Simulation summary

compound; system; method; remark; result
activated complex through which WF6 and SiH2Cl2 exchange ligands in the gas phase to form WClF5 and SiH2ClF; along the singlet reaction coordinate; ωB97X-D3(BJ); -; "magnitude of the imaginary frequency 151 cm-1; total Hirshfeld charge on the first reactant's atoms -0.02 e"
amorphous In-Ga oxide (In:Ga = 1:1); "O atom (bonded to 2 In and 2 Ga; 3.77 Å from the defect) at interstitial H (charge +1; as a hydroxyl; nearest metals Ga at 2.4 Å, In at 2.7 Å, Ga at 2.8 Å, In at 2.9 Å and In at 3.1 Å)"; HSE06 on r2SCAN geometries; "such values missed their lab check; a learned potential made the glass; includes a lasting rearrangement of the glass"; quadrupole coupling C_Q of ¹⁷O 3.21 MHz
an adatom of O on free-standing monolayer WS2 (2H) under 2% biaxial tension; -; HSE06; such sites, shapes and spins missed their lab check; "net spin moment (charge 0) 0.0 μB; distance from the O atom to its nearest neighbour, S (charge 0) 1.47 Å; height of the O atom above the sheet's outer atomic plane (charge 0) 1.36 Å; Bader charge of the O atom (charge 0) -1.27 e"
Σ11 (110)/(-7 -7 12)[1-10] asymmetric tilt grain boundary in bcc Mo; -; PBEsol; the same calculation in r2SCAN missed its lab check; grain boundary energy 2.077 J/m²